Calculated properties

Ta(NtBu)(NEt2)3 adsorbed on Si0.5Ge0.5(100)-(2×1), with one Cl on each dimer atom, intact molecule, surface coverage 0.41 nm^-2 by r2SCAN+rVV10 (remark: the gap nearly closes, so it's sensitive to the cell and method; one random arrangement of the alloy) => deformation energy of the surface 0.01 eV, deformation energy of the adsorbate 0.07 eV, interaction energy of the deformed adsorbate and surface -0.80 eV, nonlocal dispersion term of the adsorption energy -0.63 eV
MgCp2 adsorbed on a free monolayer of h-BN, intact molecule, surface coverage 0.74 nm^-2 by r2SCAN+rVV10 => deformation energy of the surface 0.01 eV, deformation energy of the adsorbate 0.00 eV, interaction energy of the deformed adsorbate and surface -0.45 eV, nonlocal dispersion term of the adsorption energy -0.29 eV
MoCl5 adsorbed on hydroxylated wurtzite ZnO(0001) with 5.6 bridging OH per nm², intact molecule, surface coverage 0.92 nm^-2 by r2SCAN+rVV10 (remark: partly dissociated, with a bond stretched by over 18%; the slab has an unscreened polarization field; at best metastable, as a reacted form is lower in r2SCAN+rVV10; a bond of the surface opens) => deformation energy of the surface 3.81 eV, deformation energy of the adsorbate 2.32 eV, interaction energy of the deformed adsorbate and surface -10.95 eV, nonlocal dispersion term of the adsorption energy -0.48 eV, zero-point energy change on adsorption 0.03 eV, highest harmonic wavenumber of the adsorbate 379 cm-1
O2 adsorbed on GaN(0001) with 3/4 ML Cl (three Cl per four top Ga atoms), intact molecule, surface coverage 0.95 nm^-2 by r2SCAN+rVV10 (remark: the slab has an unscreened polarization field) => deformation energy of the surface 0.00 eV, deformation energy of the adsorbate 0.00 eV, interaction energy of the deformed adsorbate and surface -0.11 eV, nonlocal dispersion term of the adsorption energy -0.08 eV, zero-point energy change on adsorption 0.01 eV, highest harmonic wavenumber of the adsorbate 1623 cm-1
MoO2Cl2 on unterminated Si(111)-(2×2) adatom/rest-atom surface, intact molecule, surface coverage 0.65 nm^-2 by r2SCAN+rVV10 (remark: not fully relaxed; at best metastable, as a reacted form is lower in r2SCAN+rVV10) => deformation energy of the surface 0.64 eV, deformation energy of the adsorbate 3.21 eV, interaction energy of the deformed adsorbate and surface -6.81 eV, nonlocal dispersion term of the adsorption energy -0.35 eV, zero-point energy change on adsorption 0.02 eV, highest harmonic wavenumber of the adsorbate 841 cm-1
C2H4 adsorbed on amorphous HfO2 with 6.7 F per nm², intact molecule, surface coverage 0.84 nm^-2 by r2SCAN+rVV10 (remark: one small patch, and a learned potential made the glass; the surface is metastable, as it has a lower form) => deformation energy of the surface 0.19 eV, deformation energy of the adsorbate 0.00 eV, interaction energy of the deformed adsorbate and surface -0.85 eV, nonlocal dispersion term of the adsorption energy -0.18 eV, zero-point energy change on adsorption 0.07 eV, highest harmonic wavenumber of the adsorbate 3240 cm-1
PH3 adsorbed on a bare TiC(100) slab, intact molecule, surface coverage 0.82 nm^-2 by r2SCAN+rVV10 (remark: at best metastable, as a reacted form is lower in r2SCAN+rVV10) => deformation energy of the surface 0.04 eV, deformation energy of the adsorbate 0.03 eV, interaction energy of the deformed adsorbate and surface -0.77 eV, nonlocal dispersion term of the adsorption energy -0.19 eV, zero-point energy change on adsorption 0.07 eV, highest harmonic wavenumber of the adsorbate 2421 cm-1